Within r²SCAN, Nb$_{5}$Ti (space group Cmmm, no. 65) (at 5 GPa) is found to have a density of states within about 0.2 eV of the Fermi level of 1.429 states/eV per atom. Within MS1, Au$_{5}$Lu (space group F-43m, no. 216) is found to have a density of states within about 0.2 eV of the Fermi level of 0.459 states/eV per atom. Within LDA, InFe (space group P4/mmm, no. 123) is found to have a density of states within about 0.2 eV of the Fermi level of 1.423 states/eV per atom, a mean Fermi velocity of 2.811 10⁵ m/s, a spin polarisation near the Fermi level of -63.27 % and a largest spin moment on one atom of 1.891 μB. AlW (space group P-6m2, no. 187) (on the lattice of TiAl) was studied in optB88-vdW, where its density of states within about 0.2 eV of the Fermi level equals 0.644 states/eV per atom and its mean Fermi velocity equals 6.118 10⁵ m/s. Within GGA-PBEsol, CuNiLa$_{2}$ (space group Amm2, no. 38) (on the lattice of La2PdCu) is found to have a density of states within about 0.2 eV of the Fermi level of 1.026 states/eV per atom and a mean Fermi velocity of 3.027 10⁵ m/s. Cd$_{2}$YLa (space group Fm-3m, no. 225) was studied in GGA-PBEsol, where its density of states within about 0.2 eV of the Fermi level equals 1.377 states/eV per atom, its mean Fermi velocity equals 2.287 10⁵ m/s, its shear modulus (Hill average) equals 19.79 GPa, its Young's modulus (Hill average) equals 53.01 GPa, its elastic constant C11 equals 66.95 GPa and its elastic constant C12 equals 49.11 GPa. V2CSn (space group P63/mmc) (on the lattice of V2CGe) was studied in r²SCAN, where its density of states within about 0.2 eV of the Fermi level equals 0.603 states/eV per atom. PtRh$_{2}$Sc$_{3}$ (space group P4/mmm, no. 123) was studied in rev-vdW-DF2 (remark: doubtful), where its density of states within about 0.2 eV of the Fermi level equals 0.479 states/eV per atom.